Computed values

Within ωB97X-D3(BJ), gaseous WCl2Br3⁻ (triplet, anion of: tribromodichlorotungsten) is found to have a Hirshfeld charge on W of 0.30 e, a Hirshfeld charge on each Cl atom of -0.20 e, a min. signed Hirshfeld charge on one Br atom of -0.35 e, a maximum Br partial atomic charge (Hirshfeld) of -0.19 e, a W Hirshfeld spin population of 1.58 and a Hirshfeld Nα − Nβ for each Cl atom of 0.06.
Within r²SCAN+rVV10, single Ir atom on freestanding pristine monolayer 1H-MoTe2 (remark: not checked against measurements) is found to have an Eb for penetration through the sheet, from the most stable site of 2.27 eV.
cubic Li2PdGa (F-43m, cubic) (r2SCAN-relaxed structure) was studied in HSE06 + Boltzmann transport with a constant mean free path (remark: the same calculation in r2SCAN missed its lab check; the mean Hall coefficient's sign depends on the scattering that is assumed), where its low-field ordinary Hall constant at 295 K (positive if hole-like) equals -0.050 ×10⁻¹⁰ m³/C.
Within RPBE//rev-vdW-DF2, a tetragonal Al3Ti(110) slab (I4/mmm, tetragonal) (outer planes as cut: Al2/AlTi/Al2/AlTi at depths of 0.0/1.4/2.7/4.1 Å, axes: 3.8 × 3.8 × 8.6 Å) (remark: not checked against measurements) is found to have a vacuum work function of 4.08 eV.